DFT results

## Zr2SnSiO8 (Imm2, orthorhombic), lattice fixed to that of Ge2SnSiO8
GGA-PBEsol results
mean electron effective mass: 1.28 electron masses